| formula | symmetry | system | theory | result |
|---|---|---|---|---|
| CaP2O4H4 | C2/c | nitrogen atom occupying an oxygen lattice site (2-fold site), 1 in every 16 substituted | DD-RSH-CAM | calculated gap between filled and empty levels 5.977 eV; net spin moment of the cell 1 μB; largest spin moment on one atom 0.594 μB |
| ordered PbSe0.5Te0.5 | Imma | antimony atom occupying a tellurium lattice site (site 2 of 2), x_Sb = 25% | DFT (LDA) | calculated gap between filled and empty levels 0.000 eV |
| In5Ga2P3Sb4 | Cm | silicon atom occupying an indium lattice site (site 3 of 5), 1 in every 15 substituted | hybrid DFT (HSE06) | calculated gap between filled and empty levels 0.000 eV |
| Ga4N3P | I-42m | C substituting for N (site 2 of 2), 8.33% C | hybrid DFT (HSE06) | calculated gap between filled and empty levels 0.000 eV; net spin moment of the cell 1 μB; largest spin moment on one atom 0.321 μB |
| Cd3Tl2Sb3 (cadmium thallium antimonide) | P-1 | gallium atom occupying a cadmium lattice site (3-fold site), 1 in every 12 substituted | hybrid DFT (HSE06) | calculated gap between filled and empty levels 0.000 eV |
| PtN2 (platinum dinitride) | Pa-3 | chlorine atom occupying a platinum lattice site, 1 in every 8 substituted | DFT (PBEsol) | calculated gap between filled and empty levels 0.000 eV |
| Na2AgTlF6 (sodium silver thallium fluoride) | R3 | - | hybrid DFT (HSE06) | calculated gap between filled and empty levels 3.054 eV |
| InGa5Al2P8 | Pm | neutral P interstitial, 32-atom cell | DFT (LDA) | calculated gap between filled and empty levels 0.000 eV |